First-principles data

## the reaction cyclo[CH(Si)CHCHCHCH]* → (Cp)* + Si* on Ni/Si-terminated NiSi(111)
r2SCAN+rVV10//rev-vdW-DF2 results
remark: the same calculation in rev-vdW-DF2 missed its lab check
activation energy from the adsorbed reactant: 0.44 eV

## BiCl3 adsorbed on bare Cu(111), coverage 1.14 per nm², intact
r2SCAN+rVV10 results
remark: at best metastable, as a reacted form is lower in r2SCAN+rVV10
shortest bond from adsorbate Cl to surface Cu: 2.42 Å
largest change in Bi-Cl bond length on adsorption: 0.118 Å

## Al(CH₃CH(CH₃)O)(CH₃) fragment on the aluminum-terminated Al₃Ti(110) surface
optB88-vdW//rev-vdW-DF2 results
remark: the same calculation in rev-vdW-DF2 missed its lab check
formation energy taking Al(s), CH₄(g), H₂O(g) and H₂(g) as the reference states: -0.04 eV

## NH₃-mediated hydrolytic cleavage of the Si–F bond of Si(OH)₃-F in water, 3 extra explicit H2O, [etchant] = 1 M, associative pathway
ωB97M-V/C-PCM//B3LYP-D4 results
remark: this method missed its lab check
Gibbs energy of activation at 25 °C taken as the largest increase from the reactants or any preceding minimum: 42.5 kJ mol⁻¹
log₁₀(k_TST/s⁻¹) per bond (25 °C, [etchant] = 1 M): 5.3

## aqueous oxidation of the Ge-Ge bond of GeH2(GeH3)-GeH3 (a cluster model of germanium) by peracetic acid with HF, +3 explicit H2O, [preassociated etchant] = 1 M, one-step oxidation
PBE0-D3(BJ)/SMD//B3LYP-D4 results
remark: this method missed its lab check
reactant-complex free energy at 25 °C, referenced to the free reactants: 21.7 kJ mol⁻¹
Gibbs energy of the transition state relative to the separated reactants (2 Ge-O bonds form, Ge-Ge breaks, O-O breaks and H transfer, 25 °C): 129.0 kJ/mol
Gibbs free energy of the product complex relative to the separated reactants at 25 °C: -324.1 kJ mol⁻¹

## alpha-Al2O3 in R-3c, C on O's site next to a vacancy of O, charge -1, spin 1/2, about C1 symmetry, nucleus: Al with 4 O at 1.82 to 2.04 Å and 1 C at 1.88 Å, 3.63 Å from the atom with the most spin
PBEsol on HSE06 geometries results
²⁷Al nuclear quadrupole coupling constant (NQCC): -16.9 MHz
Voronoi atomic spin population ρ: 0.035 electrons

## chlorine substituting for oxygen in amorphous InGaZnO₄, where the removed O had bonds to Zn (1.97 Å), Ga (2.01 Å) and In (2.11 and 2.54 Å)
HSE06 (relaxed in HSE06) results
remark: a learned potential made the glass; not checked against measurements; one site in one model
V_O filling energy per ½Cl₂ (charge 0 vacant, +1 occupied, ε_F at the CBM, negative if energy is released): -1.76 eV
V_O filling energy per ½Cl₂ (charge +2 vacant, +1 occupied, ε_F at the CBM, negative if energy is released): -2.27 eV

## gaseous SeF5, name: selenium pentafluoride
ωB97M-V without VV10//ωB97X-D3(BJ) results
remark: not checked against measurements
mean static electronic polarisability: 5.53 Å^3

## cubic Y2O3 in Ia-3, interstitial Ag, with the pure elements as reservoirs
r2SCAN with HSE06 band edges results
remark: a lower state may be missing; not checked against measurements
defect formation energy E^f for a mid-gap Fermi level: 3.46 eV
stable charge state q at midgap E_F: 1 e

## gas-phase dissociative electron attachment e⁻ + GeH2(OMe2) → GeH2⁻ + Me2O
B2GP-PLYP-D3(BJ)//ωB97X-D3(BJ) results
remark: not checked against measurements
0 K thermochemical threshold energy: -0.29 eV

## clean RuAl(110) surface after uptake of 16.0 N atoms/nm², reaction N(g) → N(surface), periodic surface cell, 1.00 nm² in area
r2SCAN+rVV10 results
remark: this method missed its lab check; a rebuilt layer, which a real surface needn't reach; r2SCAN+rVV10's magnetism here may be an artefact
integral reaction energy at this coverage, averaged from zero coverage: -5.33 eV

## the reaction BHN(C(CH3)(NCH3))(CH3)* → BN(C(CH3)(NCH3))(CH3)* + H* on Ru(0001)
RPBE//rev-vdW-DF2 results
remark: not checked against measurements
reaction energy with each species adsorbed separately: -0.50 eV